AM05 predicts that a neutral boron vacancy (V$_{B}$) in titanium boride Ti$_{3}$B$_{2}$ (P4/mbm, No. 127) (30-atom cell) has a density of states within about 0.4 eV of the Fermi energy of 1.033 states/eV per atom.
DFT-PBEsol gives a neutral Rh-on-Nb antisite (site 1 of 3) in Nb7Rh (R-3m) (32-atom cell) a density of states within about 0.4 eV of the Fermi energy of 0.875 states/eV per atom.
DFT (r2SCAN) gives a lithium dopant on a gold site (Li$_{Au}$) in intermetallic LaPdAuIn (R3m, No. 160) (1 in 8) a density of states within about 0.4 eV of the Fermi energy of 0.561 states/eV per atom.
optB88-vdW predicts that In1 Lu1 Pd6 Sc3 Y1 (Imm2, No. 44) has a density of states within about 0.4 eV of the Fermi energy of 0.608 states/eV per atom.